Computed values

Crystal	Space group	System	Functional	Remark	Result
RbTi2Br9	P2/c	V on Ti's site	r2SCAN+rVV10 with HSE06 band edges	-	trap level Et − Ev (1+/0) 0.61 eV; trap depth Ec − Et (1+/0) 2.08 eV; trap level Et − Ev (0/1−) 1.75 eV; trap depth Ec − Et (0/1−) 0.94 eV
beta-RbMnCl3·2H2O(011) surface	-	terminated by Rb over Cl, from the bulk band edges	HSE06	-	EA 1.42 eV
orthorhombic lanthanum indate	-	point defect O(i)	r2SCAN with HSE06 band edges	-	no-phonon line energy for electron trapping by the defect in charge state -1 2.30 eV; relaxation energy E_rel (electron capture, initial charge -1) 1.80 eV; average phonon energy for electron capture in charge state -1 52 meV; lower limit of the Huang-Rhys parameter for electron capture at q = -1 34.5; classical barrier height Eb for radiationless electron capture at defect charge -1 0.03 eV
rhombohedral KNdS2	R-3m	point defect Ba(K)	r2SCAN+rVV10 with HSE06 band edges	4f levels left out	trap level Et − Ev (1+/0) 3.07 eV; trap depth Ec − Et (1+/0) 0.06 eV